DFT results

Calculations on ordered Ga₀.₇₅Al₀.₂₅N (space group Pm) with r2SCAN with spin–orbit coupling yield a spin-splitting energy ΔE (VB) of 0.00 meV and a magnitude of the conduction-band spin splitting of 0.00 meV.
Calculations on schafarzikite-type MgSb₂O₄ with r2SCAN with spin–orbit coupling yield a spin-splitting energy ΔE (VB) of 0.00 meV, a k-linear spin-splitting coefficient of the valence band of 0.00 eV Å, a magnitude of the conduction-band spin splitting of 0.00 meV and a spin-splitting coefficient α for conduction electrons of 0.00 eV Å.
With r2SCAN with spin–orbit coupling, we obtain for TlCs₃Se₃ (space group C2/m) a spin-splitting energy ΔE (VB) of 0.00 meV, a k-linear spin-splitting coefficient of the valence band of 0.00 eV Å, a magnitude of the conduction-band spin splitting of 0.00 meV and a spin-splitting coefficient α for conduction electrons of 0.00 eV Å.
With r2SCAN with spin–orbit coupling, we obtain for hexagonal antiperovskite BiBa₃N a spin-splitting energy ΔE (VB) of 0.00 meV, a k-linear spin-splitting coefficient of the valence band of 0.00 eV Å, a magnitude of the conduction-band spin splitting of 0.00 meV and a spin-splitting coefficient α for conduction electrons of 0.00 eV Å.
With r2SCAN with spin–orbit coupling, we obtain for Ba2Bi2O2S3 (space group C2/m) a spin-splitting energy ΔE (VB) of 0.00 meV, a k-linear spin-splitting coefficient of the valence band of 0.00 eV Å, a magnitude of the conduction-band spin splitting of 0.00 meV and a spin-splitting coefficient α for conduction electrons of 0.00 eV Å.
With r2SCAN with spin–orbit coupling, we obtain for BaMgTe2 (space group Pnma) a spin-splitting energy ΔE (VB) of 0.00 meV, a k-linear spin-splitting coefficient of the valence band of 0.00 eV Å, a magnitude of the conduction-band spin splitting of 0.00 meV and a spin-splitting coefficient α for conduction electrons of 0.00 eV Å.
Calculations on BiAlF6 (space group R-3) with r2SCAN with spin–orbit coupling yield a spin-splitting energy ΔE (VB) of 0.00 meV, a k-linear spin-splitting coefficient of the valence band of 0.00 eV Å, a magnitude of the conduction-band spin splitting of 0.00 meV and a spin-splitting coefficient α for conduction electrons of 0.00 eV Å.
Calculations on ScSrRbCl₆ (space group P3̄1c) with r2SCAN with spin–orbit coupling yield a spin-splitting energy ΔE (VB) of 0.00 meV, a k-linear spin-splitting coefficient of the valence band of 0.00 eV Å, a magnitude of the conduction-band spin splitting of 0.00 meV and a spin-splitting coefficient α for conduction electrons of 0.00 eV Å.
Calculations on CaMgRuH6 (space group F-43m) with r2SCAN with spin–orbit coupling yield a spin-splitting energy ΔE (VB) of 0.00 meV and a magnitude of the conduction-band spin splitting of 0.00 meV.
Calculations on PaTl₂KBr₈ (space group P2/m) with r2SCAN with spin–orbit coupling yield a spin-splitting energy ΔE (VB) of 0.00 meV, a k-linear spin-splitting coefficient of the valence band of 0.00 eV Å, a magnitude of the conduction-band spin splitting of 0.00 meV and a spin-splitting coefficient α for conduction electrons of 0.00 eV Å.
Calculations on In₃Tl₄NaBr₈ (space group R3̄m) with r2SCAN with spin–orbit coupling yield a spin-splitting energy ΔE (VB) of 0.00 meV, a k-linear spin-splitting coefficient of the valence band of 0.00 eV Å, a magnitude of the conduction-band spin splitting of 0.00 meV and a spin-splitting coefficient α for conduction electrons of 0.00 eV Å.
With r2SCAN with spin–orbit coupling, we obtain for HgTlIF₂ (space group P2₁/m) a spin-splitting energy ΔE (VB) of 0.00 meV, a k-linear spin-splitting coefficient of the valence band of 0.00 eV Å, a magnitude of the conduction-band spin splitting of 0.00 meV and a spin-splitting coefficient α for conduction electrons of 0.00 eV Å.